Computed values

1. Ti2WRu in P4/mmm, (110) surface, 10.9 Å film: PBEsol calculated band-gap energy 0.00 eV